Computed values

compound, case, functional, remark, result
Al2O3/In0.5Ga0.5As(110) interface with a nearby indium vacancy, "2.6 Å deep in In0.5Ga0.5As at the lower interface 2, In0.5Ga0.5As(110)/Al2O3, 4 As neighbours", r2SCAN meta-GGA, one site in one model; one charge is only metastable; the defect moves or rebonds away from this site; includes a wider rearrangement of the stack; not converged with the cell's size; an unsure charge correction; the same calculation in HSE06 missed its lab check, "ε(+1/-1) − E_VBM, In0.5Ga0.5As -0.47 eV"
As_Ga near the interface of pseudomorphic In0.5Ga0.5As on InP(001), "8.1 Å from the interface 1 plane, in In0.5Ga0.5As, coordinated to 4 As", HSE06 hybrid DFT, one site in one model; this method missed its lab check, "ε(+2/+1) − E_VBM, In0.5Ga0.5As 0.17 eV; CTL (+2/+1) depth below the In0.5Ga0.5As CBM 0.34 eV; ε(+2/+1) − E_VBM, InP 0.64 eV; CTL (+2/+1) depth below the InP CBM 0.68 eV; ε(+1/0) − E_VBM, In0.5Ga0.5As 0.46 eV; CTL (+1/0) depth below the In0.5Ga0.5As CBM 0.06 eV"